Computed values

Q: What does HSE06 give for YScLu₄Ta₂O₁₄ (#12)?
A: The energy of formation is -3.48 eV/atom.

Task: estimate the LDA result for ScCu₃Al₂O₆ (#164) (remark: doubtful: it includes the strain energy of another functional's geometry).
Answer: energy of formation -2.37 eV/atom

Task: estimate the mBEEF result for Hf5TiS6 (P-62m).
Answer: energy of formation -1.53 eV/atom

Q: What does r²SCAN give for In₅NP₂As₂ (#160)?
A: The energy of formation is -0.19 eV/atom.

Q: What does LDA give for K2HgSnTe4 (I-42m)?
A: The energy of formation is -0.56 eV/atom.

Task: estimate the r²SCAN+SOC result for Ta4W2Ru3 (P-3m1).
Answer: energy of formation -0.16 eV/atom

Task: estimate the r²SCAN result for K₂Li₂ZrTe₄ (#21).
Answer: energy of formation -1.19 eV/atom

Task: estimate the HSE06+D3(BJ) result for CeNI (#129).
Answer: energy of formation -1.93 eV/atom

Q: What does r²SCAN+SOC give for BaSrCdCl₆ (#44)?
A: The energy of formation is -2.29 eV/atom.

Q: What does GGA-PBEsol give for Ca₃SeTe₂ (#71)?
A: The energy of formation is -1.77 eV/atom.

Q: What does PET-MAD-S 1.6 (machine-learned potential) give for Sr₂CuN₂ (#139)?
A: The energy of formation is -0.56 eV/atom.

Q: What does optB86b-vdW give for Tl4IrO4 (C2/m) (remark: doubtful: it includes the strain energy of another functional's geometry)?
A: The energy of formation is -0.68 eV/atom.

Q: What does SCAN give for tin sesquiselenide (#166) (remark: doubtful: it includes the strain energy of another functional's geometry)?
A: The energy of formation is -0.35 eV/atom.

Task: estimate the GGA-PBEsol result for HfInSe (#129).
Answer: energy of formation -0.67 eV/atom

Q: What does LDA give for W₃Ta (#223)?
A: The energy of formation is 0.12 eV/atom.

Q: What does mBEEF give for MgCaPt2Al2 (P-3m1)?
A: The energy of formation is -1.00 eV/atom.

Q: What does GGA-PBEsol give for Na2CuAsSe4 (I-42m)?
A: The energy of formation is -0.37 eV/atom.

Task: estimate the MACE-MPA-0 (machine-learned potential) result for NaBiHf2O6 (Imm2).
Answer: energy of formation -2.83 eV/atom

Q: What does PET-MAD-S 1.6 (machine-learned potential) give for Cd2Zn4SeS5 (P1)?
A: The energy of formation is -0.93 eV/atom.

Q: What does BEEF-vdW give for Cs4Br3I (Cmmm)?
A: The energy of formation is -1.95 eV/atom.

Q: What does GGA-PBEsol give for TaZrMo₂P₄ (#25)?
A: The energy of formation is -0.95 eV/atom.

Experiment gives Mo2N (phase not stated) a formation enthalpy of -0.282 eV/atom (298.15 K, combustion calorimetry).
Task: estimate the RPA@r²SCAN result for Mo2N (Pmmn).
Answer: energy of formation -0.30 eV/atom

Task: estimate the r²SCAN+SOC result for Ag3Rh (P63/mmc).
Answer: energy of formation 0.22 eV/atom

Q: What does PET-OMAD-S (machine-learned potential) give for AuCu2VSe4 (P-42m)?
A: The energy of formation is -0.39 eV/atom.